DFT results

[HSE06 on r²SCAN+rVV10 geometries] free-standing (110) slab of tetragonal (P42/nmc) Hf₀.₅Zr₀.₅O₂ with 6 cation layers, 2 HCl adsorbed on each side of the slab per 26 Å² cell, Hf and Zr on alternating planes, indexed to a 3.6 × 3.6 × 5.2 Å bulk cell (remark: not checked against measurements; the bare film is only metastable; it may have no barrier to the lower form; only metastable): average adsorption energy E_ads per HCl molecule, referenced to the clean slab (negative if favourable) = -1.413 eV
[PBEsol on r²SCAN+rVV10 geometries] a free-standing (100) film of 6 cation layers cut from polar orthorhombic (Pca21) ZrO2, polar axis c, with 2 H2O taken up on each face per 26 Å² cell (remark: the same calculation in r2SCAN+rVV10 missed its lab check; the bare film is only metastable): average adsorption energy E_ads per H₂O molecule, referenced to the clean slab (negative if favourable) = -1.324 eV
[LDA on r²SCAN+rVV10 geometries] free-standing (100) slab of tetragonal (P42/nmc) HfO₂ with 8 cation layers, orientation given for a 3.6 × 3.6 × 5.2 Å bulk cell, each surface with 1 NH in place of 1 O per 37 Å² (remark: not checked against measurements; it may have no barrier to the lower form; rough, as the bare film leaves this phase; only metastable): substitution energy relative to the clean slab, per O replaced by NH, with NH₃ as reactant and H₂O as by-product (negative if exothermic) = 1.598 eV